First-principles data

With DFT (PBEsol), we obtain for the Sn<sub>Nb</sub> defect in Zr<sub>2</sub>Ti<sub>2</sub>NbN<sub>5</sub> in R-3m, #166 (on 1 of 4 sublattice sites) a substitution energy E<sub>sub</sub> of 5.11 eV.
With HSE06 hybrid DFT, we obtain for the Ta<sub>W</sub> defect in WMoS<sub>2</sub>Se<sub>2</sub> in Pmn2<sub>1</sub>, #31 (on 1 of 4 sublattice sites) (remark: doubtful: it includes the strain energy of another functional's geometry) a substitution energy E<sub>sub</sub> of -0.68 eV.
With r2SCAN meta-GGA, we obtain for W substituting for Pt in L12 Fe3Pt in Pm-3m (1 in 8) a substitution energy E<sub>sub</sub> of 2.67 eV.
Calculations on Sb substituting for Te in Y4GeBi2Te in P2/m (1 in 4) with optB88-vdW (remark: doubtful: it includes the strain energy of another functional's geometry) yield a substitution energy E<sub>sub</sub> of 0.91 eV.
With SevenNet-l3i5 (machine-learned potential), we obtain for the Ge<sub>P</sub> defect in AgZnPS<sub>4</sub> in I-4, #82 (on 1 of 5 sublattice sites) a substitution energy E<sub>sub</sub> of 0.15 eV.
With HSE06 hybrid DFT, we obtain for Ni substituting for Ge in Ti5Ge3 in P63/mcm (1 in 12) a substitution energy E<sub>sub</sub> of 1.89 eV.
With SG4, we obtain for Mo substituting for Nb in MgNbPd6 in P4/mmm (1 in 4) (remark: doubtful: it includes the strain energy of another functional's geometry) a substitution energy E<sub>sub</sub> of 1.60 eV.
With r2SCAN meta-GGA, we obtain for the Bi<sub>Nb</sub> defect in Hf<sub>3</sub>NbN<sub>4</sub> in R-3m, #166 (on 1 of 4 sublattice sites) a substitution energy E<sub>sub</sub> of 6.56 eV.
Calculations on the W<sub>Ti</sub> defect (next to 8 Ga and 4 Ti) in Ti<sub>3</sub>Ga<sub>5</sub> in Pmmm, #47 (on 1 of 12 sublattice sites) with PET-OMat-S (machine-learned potential) yield a substitution energy E<sub>sub</sub> of 1.35 eV.
With DFT (PBEsol), we obtain for the La<sub>Y</sub> defect (next to 6 Zn) in YZnSn in P6<sub>3</sub>/mmc, #194 (on 1 of 12 sublattice sites) a substitution energy E<sub>sub</sub> of 0.13 eV.
Calculations on the Al<sub>Sn</sub> defect in Cu<sub>2</sub>ZnSnS<sub>4</sub> in P-42c, #112 (on 1 of 4 sublattice sites) with PET-MAD-S 1.6+D3(BJ) (machine-learned potential) yield a substitution energy E<sub>sub</sub> of -2.00 eV.
With DFT (PBEsol), we obtain for the Cl<sub>F</sub> defect (2-fold site) in SrYF<sub>5</sub> in C2/c, #15 (on 1 of 20 sublattice sites) a substitution energy E<sub>sub</sub> of 2.80 eV.
Calculations on Ni substituting for Cu in chalcopyrite CuAlSe2 in I-42d (1 in 16) with SevenNet-0+D3(BJ) (machine-learned potential) yield a substitution energy E<sub>sub</sub> of 0.46 eV.
With PET-OMat-S (machine-learned potential), we obtain for the Br<sub>S</sub> defect in Ti<sub>3</sub>AgS<sub>6</sub> in P-31c, #163 (on 1 of 24 sublattice sites) a substitution energy E<sub>sub</sub> of -0.13 eV.
Calculations on the Hf<sub>Ta</sub> defect (site 3 of 4) in Ta<sub>4</sub>V<sub>2</sub>C<sub>3</sub> in P3m1, #156 (on 1 of 16 sublattice sites) with r2SCAN meta-GGA yield a substitution energy E<sub>sub</sub> of 0.11 eV.
With r2SCAN meta-GGA, we obtain for the W<sub>Ta</sub> defect (next to 8 Ta) in Ta<sub>8</sub>Pt in Fmmm, #69 (on 1 of 32 sublattice sites) a substitution energy E<sub>sub</sub> of -0.19 eV.
With DFT (PBEsol), we obtain for the Co<sub>Rh</sub> defect (site 4 of 5) in Rh<sub>10</sub>GeAs<sub>4</sub> in C2/m, #12 (on 1 of 30 sublattice sites) a substitution energy E<sub>sub</sub> of 0.80 eV.
Calculations on the Sn<sub>As</sub> defect (site 2 of 3) in Ca<sub>2</sub>TiNi<sub>3</sub>As<sub>4</sub> in C222, #21 (on 1 of 12 sublattice sites) with SevenNet-l3i5 (machine-learned potential) yield a substitution energy E<sub>sub</sub> of 0.65 eV.
With DFT (PBEsol), we obtain for vanadium substituting for titanium (next to 12 Co, 2 Ta and 2 Ti) in Ti<sub>2</sub>TaMoCo<sub>8</sub> in Pmm2, #25 (on 1 of 4 sublattice sites) a substitution energy E<sub>sub</sub> of 0.93 eV.
Calculations on the C<sub>O</sub> defect in pyrite-type RuO<sub>2</sub> (on 1 of 16 sublattice sites) with HSE06 hybrid DFT (remark: doubtful: the cell isn't fully relaxed) yield a substitution energy E<sub>sub</sub> of 4.51 eV.
Calculations on the Pt<sub>In</sub> defect in orthorhombic InS in Pnnm, #58 (on 1 of 16 sublattice sites) with DFT (PBEsol) (remark: doubtful) yield a substitution energy E<sub>sub</sub> of 1.23 eV.
Calculations on the Pb<sub>Na</sub> defect (8-fold site) in Na<sub>2</sub>UTeO<sub>7</sub> in Ama2, #40 (on 1 of 8 sublattice sites) with r2SCAN meta-GGA (remark: doubtful: it includes the strain energy of another functional's geometry) yield a substitution energy E<sub>sub</sub> of 1.66 eV.
With SevenNet-l3i5 (machine-learned potential), we obtain for Cr substituting for Cu in stannite Cu2HgSnSe4 in I-42m (1 in 8) a substitution energy E<sub>sub</sub> of 0.53 eV.
Calculations on the Bi<sub>Te</sub> defect (site 4 of 6) in ordered Cd<sub>0.5</sub>Hg<sub>0.5</sub>Te in P3m1, #156 (on 1 of 24 sublattice sites) with HSE06 hybrid DFT (remark: doubtful: it includes the strain energy of another functional's geometry) yield a substitution energy E<sub>sub</sub> of 1.49 eV.
With r2SCAN+rVV10, we obtain for the As<sub>Se</sub> defect (site 1 of 5) in ordered GeS<sub>0.125</sub>Se<sub>0.875</sub> in Cm, #8 (on 1 of 14 sublattice sites) a substitution energy E<sub>sub</sub> of 1.35 eV.
Calculations on Ag substituting for Pt (next to 1 Al, 7 Pt and 4 Zn) in Pt5Zn2Al in Pbam (1 in 20) with HSE06 hybrid DFT yield a substitution energy E<sub>sub</sub> of 0.66 eV.
With PET-OMat-S (machine-learned potential), we obtain for the Cs<sub>Ba</sub> defect in Ba<sub>4</sub>O<sub>3</sub> in P-43m, #215 (on 1 of 16 sublattice sites) a substitution energy E<sub>sub</sub> of 1.00 eV.
With DFT-LDA, we obtain for the Ni<sub>Rh</sub> defect (next to 6 Al and 3 U) in URhAl in P-62m, #189 (on 1 of 9 sublattice sites) (remark: doubtful: it includes the strain energy of another functional's geometry) a substitution energy E<sub>sub</sub> of 0.84 eV.
With HSE06+D3(BJ), we obtain for In substituting for Sn (site 1 of 3) in Sn3PtS5Te3 in Cm (1 in 6) a substitution energy E<sub>sub</sub> of -0.06 eV.
With HSE06 hybrid DFT, we obtain for the Hf<sub>Sn</sub> defect in stannite Cu<sub>2</sub>CdSnSe<sub>4</sub> (on 1 of 4 sublattice sites) (remark: doubtful: it includes the strain energy of another functional's geometry) a substitution energy E<sub>sub</sub> of -2.21 eV.
Calculations on the Al<sub>Sn</sub> defect in SnHg<sub>3</sub>Se<sub>4</sub> in I-42m, #121 (on 1 of 4 sublattice sites) with BEEF-vdW yield a substitution energy E<sub>sub</sub> of -0.92 eV.
Calculations on the Ga<sub>Si</sub> defect (site 4 of 4) in WSi<sub>4</sub>C<sub>5</sub> in R3m, #160 (on 1 of 16 sublattice sites) with DFT (PBEsol) (remark: doubtful: the cells may differ in a second way, such as a distortion that only some of them made, so their differences needn't come from the stated change) yield a substitution energy E<sub>sub</sub> of 1.83 eV.